Task: estimate the PET-OMAD-S+D3(BJ) (machine-learned potential) result for monoclinic MoSeTe in Cm.
Answer: lowest ω_opt(Γ) (< 0 if imaginary) 32.39 cm-1

Q: What does SevenNet-l3i5 (machine-learned potential) give for rhombohedral In₂PSb in R3m?
A: The lowest ω_opt(Γ) (< 0 if imaginary) is 45.45 cm-1.

Task: estimate the PBE result for trigonal GaAl₃N₃P in P3m1.
Answer: lowest ω_opt(Γ) (< 0 if imaginary) 82.59 cm-1

Task: estimate the EAM (force field) result for orthorhombic CoNiCu₂ in Pmmm.
Answer: lowest ω_opt(Γ) (< 0 if imaginary) 123.5 cm-1

Task: estimate the PBE result for rhombohedral Sr₂NF in R3̄m.
Answer: lowest ω_opt(Γ) (< 0 if imaginary) 103.6 cm-1

Q: What does PBEsol give for hexagonal CeNiAs in P6₃/mmc?
A: The lowest ω_opt(Γ) (< 0 if imaginary) is 34.35 cm-1.

Q: What does MACE-MPA-0 (machine-learned potential) give for FeTeS in Pmn21 (remark: doubtful: it relaxed to a cell whose proportions differ from the given one's by over 8%)?
A: The lowest ω_opt(Γ) (< 0 if imaginary) is 92.06 cm-1.

Q: What does MACE-MPA-0+D3(BJ) (machine-learned potential) give for monoclinic Bi₂InSbTe₆ in Pm?
A: The lowest ω_opt(Γ) (< 0 if imaginary) is 34.21 cm-1.